Within r²SCAN+rVV10, Ac3ThPSe5 (Pmn2_1) is found to have a first-step mass loss due to Se release of 2.9 %.
Within r²SCAN+rVV10, ThSbSe2 (P-3m1) is found to have a first-step mass loss due to Se release of 15.4 %.